r²SCAN+rVV10 predicts that a film of R-3m NaInSe2(10-14) on F-43m ZnSe(110) has a work of separation per unit area of 0.482 J m⁻², a minimum interfacial distance of 2.57 Å and an interfacial dipole energy of -1.06 eV.